Calculated properties

zirconium(II) oxide (C2/m) | r2SCAN meta-GGA | shear modulus 86 GPa | modulus of elasticity in tension 221 GPa
Zr$_{5}$In$_{2}$B$_{8}$ (P$\bar{6}$m2) | DFT (PBEsol) | E$_{f}$ -0.90 eV/atom